First-principles data

## hydroxylated α-cristobalite SiO₂(101) (single silanols, 4.9 OH/nm²), band of the O-H stretch of weakly hydrogen-bonded OH bonded to Si (the higher in wavenumber of 2 such; 2 modes per cell) at the reacting site before the step O-H* + Ru(EtCp)(dmpd) → O-Ru(dmpd)* + EtCpH (dmpd = 2,4-dimethylpentadienyl), 1.6 nm² supercell
PBEsol results
remark: not checked against measurements; rough, from few k-points
total in-plane IR intensity per cell (both components added): 790 km/mol

## OH-terminated amorphous InGaZnO₄ (6.9 OH nm⁻²), band of the symmetric W-F stretch of F bonded to W (one mode per cell) at the reacting site after the step O-WF5* + H2O → O-WF4(OH)* + HF (earlier: WF6 binds at O-H and loses F as HF), 1.2 nm² supercell
PBEsol results
remark: not checked against measurements; one small patch, and a learned potential made the glass; the product may have lower forms; rough, from few k-points
total in-plane IR intensity per cell (both components added): 75 km/mol

## Si(100)-(2×1) surface made up of H–Si–Si–OH dimers with all OH groups on one side of the row, band of the O-H stretch of OH bonded to Hf and Si (one mode per cell) at the reacting site before the step O-H* + O-HfCl3* → (O)2HfCl2* + HCl (earlier: HfCl4 binds at O-H and loses Cl as HCl), 1.2 nm² supercell
rev-vdW-DF2 results
remark: not checked against measurements
infrared band strength per cell for out-of-plane polarisation: 16 km/mol

## amorphous Si₃N₄ with surface NH₂ (4.3 nm⁻²) and NH (4.3 nm⁻²), band of the antisymmetric N-C stretch of CH3 bonded to N (mixed with the rock of CH3 bonded to N; the lower in wavenumber of 2 such; one mode per cell) at the reacting site after the step N-H* + Hf(NMe2)4 → N-Hf(NMe2)3* + HNMe2, 1.2 nm² supercell
PBEsol results
remark: not checked against measurements; one small patch, and a learned potential made the glass; the product may have lower forms; rough, from few k-points
total in-plane IR intensity per cell (both components added): 49 km/mol